Simulation summary

CoIr₂Si₆ (space group No. 71) was studied in DFT (PBEsol), where its atomic volume equals 14 A^3/atom.